Calculated properties

chlorine incorporated in place of oxygen in an amorphous Ga-Zn-O network (Ga-to-Zn ratio of 1 to 5), O site originally coordinated by four Zn atoms at 1.90, 1.95, 1.99 and 2.06 Å / HSE06 (relaxed in HSE06) (remark: a learned potential made the glass; not checked against measurements; one site in one model; includes a lasting rearrangement of the glass) / (+1/-1) transition level below the conduction band: -0.52 eV
O at an interstitial site in amorphous Ga-Zn oxide (Ga:Zn = 5:1 at. ratio), at a site where it rests at charge 0 as a peroxide ion, with O bonded to Ga at 1.84 Å, and O bonded to Ga at 1.87 Å, Ga at 1.93 Å / HISS (remark: a learned potential made the glass; not checked against measurements, and a related check on crystals missed; a single hole may be bound too weakly; one site in one model; a lower form of another sort isn't counted) / (0/-1) acceptor level below the conduction band: 1.79 eV / (-1/-2) double acceptor level below the conduction band: 2.46 eV / (0/-1) acceptor level above the valence band: 2.55 eV / (-1/-2) double acceptor level above the valence band: 1.88 eV